DFT results

When a (100)-oriented surface of Ba-Ag-In compound BaAg$_{2}$In$_{2}$ (P4/nmm, No. 129) (film 9.5 angstroms in thickness) is calculated with r2SCAN+SOC (remark: doubtful: the cells may differ in a second way, such as a distortion that only some of them made, so their differences needn't come from the stated change), the work function is 3.48 eV. We ran r²SCAN on a (110)-oriented surface of Hf-Nb-In compound HfNbIn (I4mm, No. 107) (film 22.6 angstroms in thickness) and found that its work function is 4.48 eV. When the (001) surface of MgZrSb (P4/nmm) (14.7 Å film) is calculated with DFT-LDA, the work function is 3.97 eV. When a (100)-oriented Sr$_{2}$Ag$_{2}$NiO$_{2}$Se$_{2}$ surface (I4/mmm, No. 139) (film 7.9 angstroms in thickness) is calculated with GGA-PBEsol, the work function is 3.30 eV. We ran GGA-PBEsol on a (100)-oriented surface of Ti-Co-In compound Ti$_{2}$CoIn (C2/m, No. 12) (film 12.3 angstroms in thickness) and found that its work function is 3.02 eV. We ran r²SCAN on a (100)-oriented surface of strontium niobium oxide Sr$_{2}$NbO$_{4}$ (I4/mmm, No. 139) (film 6.0 angstroms in thickness) and found that its work function is 2.24 eV. We ran r2SCAN+SOC on a (110)-oriented surface of Hf-Zr-Ag compound HfZrAg (I4mm, No. 107) (film 11.3 angstroms in thickness) and found that its work function is 3.76 eV. We ran BEEF-vdW on a (10$\bar{1}$0)-oriented surface of calcium zinc germanide CaZnGe (P$\bar{6}$2m, No. 189) (film 17.9 angstroms in thickness) and found that its work function is 3.04 eV.